Task: estimate the r²SCAN-D4//ωB97X-D3(BJ) result for the protonolysis reaction SiCl(CH₃)₃(g) + HI(g) → SiI(CH₃)₃(g) + HCl(g) (remark: the same calculation in ωB97M-V missed its lab check on activation energies).
Answer: activation enthalpy at 298 K relative to the separated reactants on the singlet surface 137.9 kJ mol⁻¹